First-principles data

We ran RPBE//rev-vdW-DF2 on the reaction HCO* → CO* + H* on Mo/N-terminated β-Mo2N(001) and found that its activation energy from the adsorbed reactant is 0.34 eV. When Zn(C2H5)F* → ZnF* + C2H5* on Rh(111) is calculated with RPBE//rev-vdW-DF2 (remark: the saddle is mainly another motion than the bond's breaking), the activation energy from the adsorbed reactant is 0.34 eV and the energy of the activated complex relative to the reactant in the gas phase is 0.02 eV. When the conversion of surface-bound SiI3N(C(CH3)(NCH(CH3)2))(CH(CH3)2) to surface-bound SiI2N(C(CH3)(NCH(CH3)2))(CH(CH3)2) plus one iodine adatom on the cobalt/silicon-terminated (100) face of CoSi is calculated with optB88-vdW//rev-vdW-DF2 (remark: the same calculation in rev-vdW-DF2 missed its lab check; an adsorbate has partly split; a lower, chelated state may have been missed; only an estimate, as no saddle converged), the activation energy from the adsorbed reactant is 0.10 eV. When the reaction SiHCl* → SiCl* + H* on Ni-terminated δ-Ni2Si(100) (axes b < a < c) is calculated with rev-vdW-DF2 (remark: this method missed its lab check), the activation energy from the adsorbed reactant is 0.24 eV. We ran RPBE//rev-vdW-DF2 on CH3CHCHC(CH3)O* → CH3CCHC(CH3)O* + H* on Al/Ir-terminated IrAl(110) and found that its activation energy from the adsorbed reactant is 0.88 eV and its energy of the activated complex relative to the reactant in the gas phase is 0.49 eV. We ran RPBE//rev-vdW-DF2 on the reaction cyclo[CH2CH2CH2CH2CH2CH]* → cyclo[CH2CH2CH2CH2CHCH]* + H* on Ru(10-15) and found that its activation energy from the adsorbed reactant is 0.11 eV. When the reaction cyclo[CH2CHCHCHCHCH]* → C6H6* + H* on Si-terminated hexagonal MoSi2(10-11) is calculated with r²SCAN+rVV10//rev-vdW-DF2 (remark: the same calculation in rev-vdW-DF2 missed its lab check), the activation energy from the adsorbed reactant is 1.04 eV. We ran r²SCAN+rVV10//rev-vdW-DF2 on *CH3CH2CH2 → *CH3CH2CH + *H over Pt(111) (remark: the same calculation in rev-vdW-DF2 missed its lab check) and found that its activation energy from the adsorbed reactant is 0.60 eV. We ran RPBE//rev-vdW-DF2 on the reaction Al(dmap)I* → AlI* + dmap* on Al-terminated θ-CuAl2(001) (dmap: 1-dimethylamino-2-propoxide) (remark: DFT didn't follow the whole path) and found that its activation energy from the adsorbed reactant is 1.47 eV. When dissociation of adsorbed cyclo[C(CH2CH3)CH2CH2CH2CHCH] into cyclo[C(CH2CH3)CH2CH2CHCHCH]* and H* on Mo(321) is calculated with rev-vdW-DF2 (remark: this method missed its lab check), the activation energy from the adsorbed reactant is 0.60 eV. We ran optB88-vdW//rev-vdW-DF2 on Al(Me-amd)I* → AlI* + Me-amd* on the Al/Rh-terminated RhAl(110) surface (Me-amd: N,N'-dimethylacetamidinate) (remark: the same calculation in rev-vdW-DF2 missed its lab check; a pose with a barely broken bond is lower; DFT didn't follow the whole path) and found that its activation energy from the adsorbed reactant is 0.60 eV. When IrF6* → IrF5* + F* on Ir(111) precovered with 3.9 NH/nm² (1.03 nm² surface supercell) is calculated with optB88-vdW//rev-vdW-DF2 (remark: the same calculation in rev-vdW-DF2 missed its lab check on clean surfaces' barriers; the layer has a lower arrangement that the search missed; the barrier may be far too high, as the path may not begin at the reactant's lowest pose; the search may have missed a lower arrangement of the layer), the activation energy from the adsorbed reactant is 0.43 eV, the energy of the activated complex relative to the reactant in the gas phase is -2.81 eV and the change in apparent activation energy relative to the clean surface, both measured from the gas phase is -0.47 eV. We ran RPBE//rev-vdW-DF2 on the reaction Ti(NH2)Cl2* → Ti(NH2)Cl* + Cl* on N/Ti-terminated TiN(100) and found that its activation energy from the adsorbed reactant is 0.86 eV. We ran r²SCAN+rVV10//rev-vdW-DF2 on the reaction SiClI2* → SiI2* + Cl* on Ru/Si-terminated CsCl-type RuSi(110) (remark: the same calculation in rev-vdW-DF2 missed its lab check; the saddle is mainly another motion than the bond's breaking) and found that its activation energy from the adsorbed reactant is 1.13 eV. When *CH3N(C)CH2CNCH2 → *CH3N(C)CH2CNCH + *H over Ni(111) is calculated with r²SCAN+rVV10//rev-vdW-DF2 (remark: the same calculation in rev-vdW-DF2 missed its lab check), the activation energy from the adsorbed reactant is 0.44 eV. We ran RPBE//rev-vdW-DF2 on the reaction COH* → CO* + H* on Al-terminated Al3Ta(110) and found that its activation energy from the adsorbed reactant is 0.81 eV. When *CHCHCHCHCHO → *CHCHCHCHCO + *H over Co(0001) is calculated with r²SCAN+rVV10//rev-vdW-DF2 (remark: the same calculation in rev-vdW-DF2 missed its lab check; its magnetic state may differ from rev-vdW-DF2's), the activation energy from the adsorbed reactant is 0.42 eV. We ran optB88-vdW//rev-vdW-DF2 on *OOH → *O2 + *H over Cu(111) (remark: the same calculation in rev-vdW-DF2 missed its lab check) and found that its activation energy from the adsorbed reactant is 1.29 eV. When AlHCl2(a) → AlHCl(a) + Cl(a) on the Al-terminated (100) face of RuAl is calculated with optB88-vdW//rev-vdW-DF2 (remark: the same calculation in rev-vdW-DF2 missed its lab check), the activation energy from the adsorbed reactant is 0.56 eV and the energy of the activated complex relative to the reactant in the gas phase is -1.97 eV. When the reaction H2* → 2 H* on Sc/Si-terminated ScSi(010) (axes c < a < b) is calculated with optB88-vdW//rev-vdW-DF2 (remark: the same calculation in rev-vdW-DF2 missed its lab check; the program warned about an electronic state), the activation energy from the adsorbed reactant is 0.59 eV and the energy of the activated complex relative to the reactant in the gas phase is 0.37 eV. When SiF3N(CH3)2 dissociation into N(CH3)2 and SiF3 on the Si-terminated (011) surface of MnP-type RhSi (lattice axes b < a < c) is calculated with RPBE//rev-vdW-DF2 (remark: the reactant is unbound in this method, so this means little), the activation energy from the adsorbed reactant is 0.41 eV. We ran RPBE//rev-vdW-DF2 on the reaction iPr-dad* → CH3CH(CH3)NCHCHNC(CH3)CH3* + H* on Al/Ni-terminated NiAl(110) (iPr-dad: 1,4-diisopropyl-1,4-diazabutadiene) and found that its activation energy from the adsorbed reactant is 0.92 eV and its energy of the activated complex relative to the reactant in the gas phase is 0.93 eV. When AlCl3* → AlCl2* + Cl* on Al/Co-terminated CoAl(110) is calculated with rev-vdW-DF2 (remark: this method missed its lab check; it probably has a faster way to split; DFT didn't follow the whole path), the activation energy from the adsorbed reactant is 0.35 eV and the energy of the activated complex relative to the reactant in the gas phase is -1.60 eV. When SiClF3(a) → SiF3(a) + Cl(a) on the Si-terminated (10-12) face of NbSi2 is calculated with rev-vdW-DF2 (remark: this method missed its lab check), the activation energy from the adsorbed reactant is 0.46 eV and the energy of the activated complex relative to the reactant in the gas phase is 0.18 eV.